Simulation summary

Q: What does RPBE ΔSCF on r2SCAN+rVV10 geometries give for a Si atom (bonded to 3 H and N, and to 2 Mo of the surface) of intact adsorbed SiH3(NEt2) on clean Mo(110) (coverage 0.89 per nm²) (remark: not checked against measurements; at best metastable, as a reacted form is lower)?
A: The core-level Si 2p3/2 binding-energy shift (relative to Si bonded to 3 H and N in gaseous SiH3(NEt2), after adding the adsorbate-free surface's work function) is -1.71 eV.

Q: What does PBEsol ΔSCF on r2SCAN+rVV10 geometries give for a Si atom (in H2ISi; bonded to 2 H and I, and to F of the surface) of reacted SiH2I2 (split into FH2ISi (with F from the slab, with no bond to the surface) and I (on Si)) on fluorine-passivated Si(100)-2×1 surface with a single F on every dimer atom (coverage 0.85 per nm²) (remark: not checked against measurements; other products may be lower)?
A: The core-level Si 2p3/2 binding-energy shift (relative to Si bonded to 2 H and 2 I in gaseous SiH2I2) is -0.18 eV.

Task: estimate the HSE06 ΔSCF on r2SCAN+rVV10 geometries result for a Si atom (in C3H9Si; bonded to 3 C, and to F of the surface) of reacted SiMe3Cl (split into C3H9FSi (with F from the slab, with no bond to the surface) and Cl (on Ga)) on GaN(10-10), with one F on each top Ga and one H on each top N (coverage 1.01 per nm²) (remark: not checked against measurements; other products may be lower).
Answer: core-level Si 2p3/2 binding-energy shift (relative to Si bonded to 3 C and Cl in gaseous SiMe3Cl) 0.12 eV

Task: estimate the PBEsol ΔSCF on r2SCAN+rVV10 geometries result for a Si atom (bonded to 4 Cl, and to Ta of the surface) of intact adsorbed SiCl4 on bare cubic TaN(100), distorted (coverage 0.65 per nm²) (remark: not checked against measurements; the thin slab distorts; the surface is metastable, as it has a lower form; partly dissociated, with a bond stretched by over 18%; the slab is probably too thin, so it may be 0.4 eV off; at best metastable, as a reacted form is lower).
Answer: core-level Si 2p3/2 binding-energy shift (relative to Si bonded to 4 Cl in gaseous SiCl4, after adding the adsorbate-free surface's work function) -4.69 eV